Calculated properties

- In2NbZr3 (Cmmm): r2SCAN (remark: metallic, and in good metals electrons carry most of the heat) ratio of bulk modulus to shear modulus 2.86, v_l 4.58 km s⁻¹, S-wave velocity V_S 2.24 km s⁻¹, v_m 2.51 km s⁻¹, Debye temp. 269 K, amorphous limit of the lattice thermal conductivity 0.65 W/(m·K)
- ZnCo2La (R3m): r2SCAN unscreened Drude ħω_p 3.56 eV, minimum Drude plasma frequency over polarization directions 2.72 eV, lowest plasmon excitation energy 12.28 eV, plasmonic FOM (−Re ε/Im ε) at 633 nm 0.03, solar absorptance α_s (opaque) 43 %, fraction of daylight transmitted by a 10-nm-thick film 24 %